First-principles data

HSE06 predicts that electron carriers in half-Heusler HoPtBi has a 600 K Seebeck coefficient when doped to 1e+18 carriers per cubic centimeter of 38 μV/K, a 600 K Seebeck coefficient when doped to 1e+19 carriers per cubic centimeter of -25 μV/K and a 600 K Seebeck coefficient when doped to 1e+20 carriers per cubic centimeter of -90 μV/K.
r2SCAN gives CaAg2 in Imma an average on-site force constant of Ca of 48 N/m and an average on-site force constant of Ag of 68 N/m.